At the r²SCAN level, SrLi2GeO4 (I-42m) shows a formation enthalpy of -2.43 eV per atom.
According to r²SCAN, the La4S3(211) surface (I-43d) has a surface energy of 0.89 J m-2.